DFT results

crystal	space group	case	experimental value	method	remark	result
fluorite-type tin dioxide	-	-	SnO2 (P42/mnm): bulk modulus = 212.3 GPa (adiabatic)	GGA-PBE	-	compression modulus 169 GPa
trigonal Cd3Zn3S5Se	#156	uniaxially strained by +3% along [11-20]	-	PBEsol+D3	-	electron effective mass m* 0.12 mₑ
WTaSe2Te2	P3m1	-	-	PBE+rVV10L	-	near-Fermi-level density of states (DOS, window half-width ≈ 0.2 eV) 0.536 states/eV per atom
cubic lithium sulfide	-	(001) plane strained biaxially by +1%	-	DFT-LDA	-	theoretical electronic band gap 3.1 eV
tetragonal Cs2Sn2Cl3Br3	#115	-	-	DFT-LDA	-	electron effective mass m* 0.17 mₑ
LiH	Fm-3m	-1% biaxial strain in the (001) plane	-	GGA-PBE	-	theoretical electronic band gap 2.8 eV
Cd2AsF	R3m	at 2 GPa	-	DFT-LDA	doubtful: it relaxed to a cell whose proportions differ from the given one's by over 8%	atomic volume 16 Å3/atom
B2 CoTi	Pm-3m	-	-	SevenNet-l3i5 (machine-learned potential)	-	atomic volume 13 Å3/atom
rocksalt cesium fluoride	#225	+3% (001) biaxial strain, out-of-plane dimension fixed	-	MACE-MPA-0 (machine-learned potential)	-	strain energy 7.435 meV per atom; half-trace of the in-plane stress tensor (compression negative) 1.279 GPa
ScYN2	P2/m	-	-	GGA-PBEsol	-	ρ_calc 5.268 g/cm^3; ⟨dNN⟩ 2.313 Å; length of lattice vector a 5.722 Å; b 3.306 Å; unit-cell parameter c 10.96 Å; cell angle beta (conventional cell) 100.1 degrees
Li2Br3	R-3c	-	-	DFT-LDA	-	theoretical electronic band gap 0.0 eV
gamma-iron orthosilicate	-	(001) plane strained biaxially by +3%	-	GGA-PBE	-	magnetization M 1.1 Bohr magnetons per atom
orthorhombic barium titanate	-	-	BaTiO3 (tetragonal, P4mm): smallest direct gap = 3.13 eV (single crystal, 298 K, from k^2 extrapolation, optical absorption edge)	revPBE	-	theoretical smallest direct gap 2.570 eV
monoclinic Sn2TiGeS4Se4	#5	-	-	r²SCAN	-	average distance from the Ti site to its 4 nearest neighbors 2.338 Å
Si2GeN4	P21/m	-1% uniaxial strain along [010]	-	GGA-PBEsol	-	electron effective mass m* 0.43 mₑ
ScInN2	R-3m	-2.4% biaxial strain in the (0001) plane	-	HSEsol	-	theoretical electronic band gap 2.8 eV
cubic PbSrZrSnO6	#216	lattice parameters set to BaSrZrSnO6 values	-	r²SCAN	-	⟨dNN⟩ 2.229 Å; average distance from the Pb site to its 12 nearest neighbors 2.924 Å
tetragonal In5PAs4	#119	(001) plane strained biaxially by +4.5%	-	r2SCAN+D3(BJ)	-	theoretical electronic band gap 0.0 eV
orthorhombic Mg6SeSTe4	#21	-	-	r²SCAN	-	theoretical electronic band gap 2.7 eV
InGaTe2	I222	+1% uniaxial strain along [100]	-	GGA-PBE	-	length of lattice vector a 7.055 Å; b 8.348 Å; unit-cell parameter c 8.440 Å; ρ_calc 5.876 g/cm^3; ⟨dNN⟩ 2.912 Å; shortest Ga–X distance (X in the first shell) 2.692 Å
tetragonal LaLuAl2O6	#123	under 2.5 GPa	-	r²SCAN	-	electron effective mass m* 0.51 mₑ
orthorhombic CuBiO2	#71	(010) plane strained biaxially by -0.75%	-	LAK	-	theoretical electronic band gap 1.0 eV
monoclinic HfO2	P21/c	-	-	GGA-PBEsol	-	energy difference ΔE with respect to the Pca21 phase -19.67 meV per atom
tetragonal W4Ti3	#107	-	-	GGA-PBEsol	-	atomic volume 16 Å3/atom